CZr2 (space group P-3m1)
functional: r2SCAN
permittivity at 633 nm (ε1): 1.6
permittivity at 633 nm (ε2): 15

O2S (space group Aea2)
functional: r2SCAN+rVV10
shear modulus: 6.5 GPa
Young's modulus: 16.4 GPa
Poisson ratio: 0.27
density: 2.09 g/cm³
hydrostatic bulk modulus: 11.6 GPa
universal anisotropy index: 1.8
experiment: O2S (phase not stated): density 1.928 g/cm³ (82 K)

Ba2ZnHfSe5 (space group Cmc21)
functional: r2SCAN+rVV10
electrons per atom (filled shells, Ba 5p): 6.0
band centre from the valence band top (filled shells, Ba 5p): -12.36 eV
electrons per atom (filled shells, Zn 3d): 10
band centre from the valence band top (filled shells, Zn 3d): -6.32 eV
electrons per atom (filled shells, Hf 5d): 2.6
electrons per atom (filled shells, Se 4p): 5.1

KLiTiO3 (space group Cmcm)
functional: HSE06
computed least direct gap: 5.29 eV
computed band gap with spin-orbit coupling: 5.17 eV

NPtVZr2 (space group P4/mmm)
functional: r2SCAN
volume: 15.6 Å³/atom

CrPS3Se (space group C2/m)
functional: r2SCAN+rVV10 shifted to the HSE06 gap
refractive index at long wavelengths: 2.68
electronic permittivity: 7.19
refractive index at 589 nm: 2.98
birefringence at long wavelengths: 0.378
birefringence at 589 nm: 0.549
onset of direct absorption at 1 per μm: 2.62 eV

Au3Ho (space group Pmmn)
functional: r2SCAN
elastic constant (C11): 176 GPa
elastic constant (C12): 88.4 GPa
elastic constant (C13): 92.8 GPa
elastic constant (C22): 134 GPa
elastic constant (C23): 107 GPa
elastic constant (C33): 195 GPa

Al3AuGa4La2 (space group P-4m2)
functional: r2SCAN
field gradient Vzz (La): 2.88 ×10²¹ V/m²
field gradient's asymmetry (La): 0.47
quadrupole coupling size (La): 14.3 MHz
highest NQR line (La): 3.00 MHz

CaLa4Ru (space group P21/m)
functional: r2SCAN
magnetisation: 0.015 T
spin polarisation at Fermi level: -11 %

O4Rb2SrZn2 (space group C2/m)
functional: r2SCAN
mean electron effective mass: 0.37 m_e

Ag2FeGeSe4 (space group Pmn21)
functional: r2SCAN
electron density of states mass: 0.41 m_e
effective density of conduction states at 300 K: 6.7e+18 per cm³
distance to the next conduction band of its spin: 0.25 eV
hole mass: 2.8 m_e
hole density of states mass: 5.0 m_e
effective density of valence states at 300 K: 2.8e+20 per cm³

CeMg2Rh3 (space group P-3m1)
functional: r2SCAN
wavelength (dip in reflectance): 470 nm
reflectance (dip in reflectance): 52 %